At the r2SCAN meta-GGA level, RhPd2Pt5 (Fmmm) shows a Rh-site field-gradient asymmetry parameter of 0.73 and a Pd-site field-gradient asymmetry parameter of 0.57. According to r2SCAN+U, CaCoOsO6 (P312) has a Co-site field-gradient asymmetry parameter of 0.58. At the r2SCAN meta-GGA level, La6PdZn (I4/mmm) shows a Zn-site field-gradient asymmetry parameter of 0.00. According to r2SCAN+rVV10, NaAg2IrCl8 (P2/m) has an Ag-site field-gradient asymmetry parameter of 0.34.